Simulation summary

We ran r2SCAN on ordered PtSi0.25Ge0.75 (Pm, monoclinic) ((100) plane strained biaxially by -2%) and found that its cell parameter a is 5.886 Å, its lattice parameter b is 3.598 Å, its cell parameter along the c axis is 5.979 Å, its D_calc is 13.46 g/cm3, its ⟨d_NN⟩ is 2.467 Å and its d_min(Pt–first shell) is 2.408 Å.

When Li2CsAsO4 (I-42m, tetragonal) is calculated with PBEsol, the heat of formation is -1.73 eV/atom.

We ran rVV10 on InSe (C2/m, monoclinic) ((100) plane strained biaxially by -1.5%) (remark: doubtful: it relaxed to a cell whose proportions differ from the given one's by over 8%) and found that its calculated smallest direct gap is 0.919 eV. As measured, unstrained InSe (layered) has a smallest direct gap of 1.42 eV (optical).

When CuAg7 (Fm-3m, cubic) is calculated with HSE06, the calculated band-gap energy is 0.00 eV.